DFT results

BiMg6Zn in Amm2
functional: DFT-r2SCAN
nearest-neighbour Mg–Mg distance: 3.04 Å
first-neighbor distance r(Mg–Zn): 3.07 Å
first-neighbor distance r(Mg–Bi): 3.14 Å

CsPuCl5 in Immm
functional: r²SCAN+U
first-neighbor distance r(Pu–Cl): 2.55 Å
first-neighbor distance r(Cs–Cl): 3.77 Å

K2ZnCr4O14·2H2O in P-1
functional: DFT-r2SCAN
first-neighbor distance r(O–H): 0.98 Å
first-neighbor distance r(Cr–O): 1.59 Å
first-neighbor distance r(Zn–O): 2.05 Å
first-neighbor distance r(K–O): 2.76 Å

K3MnO8Tl3 in R-3m
functional: DFT-r2SCAN
first-neighbor distance r(Mn–O): 1.95 Å
first-neighbor distance r(Tl–O): 2.26 Å
first-neighbor distance r(K–O): 2.70 Å

CrRh7 in Fm-3m
functional: DFT-r2SCAN
first-neighbor distance r(Cr–Rh): 2.68 Å
nearest-neighbour Rh–Rh distance: 2.68 Å

C4H8CrO5 in C2/c
functional: r²SCAN+U+rVV10
first-neighbor distance r(H–O): 0.97 Å
first-neighbor distance r(H–C): 1.09 Å
first-neighbor distance r(C–O): 1.27 Å
first-neighbor distance r(Cr–O): 2.00 Å

BeIn2Se4 in I-42m
functional: r²SCAN+rVV10
first-neighbor distance r(Be–Se): 2.25 Å
first-neighbor distance r(In–Se): 2.59 Å

AgF6O2SSb in P2_1/c
functional: DFT-r2SCAN
first-neighbor distance r(S–O): 1.44 Å
first-neighbor distance r(Sb–F): 1.90 Å
first-neighbor distance r(Ag–F): 2.47 Å

RbMgBe3F9 in P-6c2
functional: DFT-r2SCAN
first-neighbor distance r(Be–F): 1.53 Å
first-neighbor distance r(Mg–F): 1.98 Å
first-neighbor distance r(Rb–F): 2.84 Å

Bi2Fe in I4/mcm
functional: DFT-r2SCAN
nearest-neighbour Fe–Fe distance: 2.78 Å
first-neighbor distance r(Fe–Bi): 3.02 Å

Gd2SiAt2 in P-3m1
functional: r²SCAN+rVV10
first-neighbor distance r(Gd–Si): 2.92 Å
first-neighbor distance r(Gd–At): 3.26 Å

Cl9Mn2SnTl3 in P-3m1
functional: r²SCAN+U+rVV10
first-neighbor distance r(Mn–Cl): 2.46 Å
first-neighbor distance r(Sn–Cl): 2.75 Å
first-neighbor distance r(Tl–Cl): 3.35 Å

YV2Fe10 in Immm
functional: DFT-r2SCAN
nearest-neighbour Fe–Fe distance: 2.38 Å
nearest-neighbour V–V distance: 2.49 Å
first-neighbor distance r(Y–Fe): 2.97 Å

ordered NiGa0.5Al1.5 in P-4m2
functional: DFT-r2SCAN
first-neighbor distance r(Ni–Al): 2.44 Å
first-neighbor distance r(Ni–Ga): 2.44 Å

CdO6PdSr3 in R-3c
functional: DFT-r2SCAN
first-neighbor distance r(Pd–O): 2.03 Å
first-neighbor distance r(Cd–O): 2.34 Å
first-neighbor distance r(Sr–O): 2.54 Å

C13H11ClN2O7 in P-1
functional: r²SCAN+rVV10
first-neighbor distance r(C–H): 1.08 Å
first-neighbor distance r(C–O): 1.22 Å
first-neighbor distance r(O–N): 1.22 Å
first-neighbor distance r(C–N): 1.35 Å
nearest-neighbour C–C distance: 1.38 Å
first-neighbor distance r(O–Cl): 1.45 Å

YPtCu in P-6m2
functional: DFT-r2SCAN
first-neighbor distance r(Pt–Cu): 2.48 Å
first-neighbor distance r(Y–Pt): 3.07 Å

Cl6H2Re in C2/c
functional: r²SCAN+rVV10
first-neighbor distance r(H–Cl): 1.30 Å
first-neighbor distance r(Re–Cl): 2.26 Å

O6Pd2Rb2Zn in C2/m
functional: DFT-r2SCAN
first-neighbor distance r(Pd–O): 2.03 Å
first-neighbor distance r(Zn–O): 2.11 Å
first-neighbor distance r(Rb–O): 2.80 Å

La6NSi2 in P2_1/c
functional: DFT-r2SCAN
first-neighbor distance r(La–N): 2.56 Å
first-neighbor distance r(La–Si): 3.08 Å

Cs2S9Ti2 in R3
functional: r²SCAN+rVV10
nearest-neighbour S–S distance: 2.06 Å
first-neighbor distance r(Ti–S): 2.36 Å
first-neighbor distance r(Cs–S): 3.32 Å

ordered Mn3Ge0.5Si0.5 in P4/mmm
functional: DFT-r2SCAN
nearest-neighbour Mn–Mn distance: 2.55 Å
first-neighbor distance r(Mn–Si): 2.55 Å
first-neighbor distance r(Mn–Ge): 2.62 Å

Fe4Ge4Nb3 in Immm
functional: DFT-r2SCAN
first-neighbor distance r(Fe–Ge): 2.36 Å
first-neighbor distance r(Nb–Ge): 2.73 Å

CoIrMg in Imma
functional: DFT-r2SCAN
nearest-neighbour Co–Co distance: 2.46 Å
first-neighbor distance r(Co–Ir): 2.48 Å
first-neighbor distance r(Mg–Co): 2.84 Å

AcCsO2 in P6_3/mmc
functional: DFT-r2SCAN
first-neighbor distance r(Ac–O): 2.56 Å
first-neighbor distance r(Cs–O): 3.18 Å

AgHgTe2Tl in C2/m
functional: r²SCAN+rVV10
first-neighbor distance r(Ag–Te): 2.73 Å
first-neighbor distance r(Hg–Te): 2.75 Å
first-neighbor distance r(Tl–Te): 3.36 Å

Ce2Rh3Si5 in Ibam
functional: DFT-r2SCAN
first-neighbor distance r(Rh–Si): 2.38 Å
first-neighbor distance r(Ce–Si): 3.03 Å

Ga4Mg4Sr3 in Immm
functional: DFT-r2SCAN
nearest-neighbour Ga–Ga distance: 2.60 Å
first-neighbor distance r(Mg–Ga): 2.87 Å
first-neighbor distance r(Sr–Ga): 3.32 Å

C20H24CdCl2N4O10 in P-1
functional: r²SCAN+rVV10
first-neighbor distance r(H–C): 1.08 Å
first-neighbor distance r(C–O): 1.27 Å
first-neighbor distance r(N–C): 1.32 Å
first-neighbor distance r(O–Cl): 1.44 Å
first-neighbor distance r(Cd–O): 2.23 Å

MoTa2Zr in Immm
functional: DFT-r2SCAN
first-neighbor distance r(Ta–Mo): 2.73 Å
first-neighbor distance r(Zr–Mo): 2.89 Å

Cs11O3Rb in Pmn2_1
functional: r²SCAN+rVV10
first-neighbor distance r(Cs–O): 2.72 Å
first-neighbor distance r(Cs–Rb): 4.94 Å

Ag2Br9MgRb3 in P-3m1
functional: r²SCAN+rVV10
first-neighbor distance r(Mg–Br): 2.64 Å
first-neighbor distance r(Ag–Br): 2.65 Å
first-neighbor distance r(Rb–Br): 3.73 Å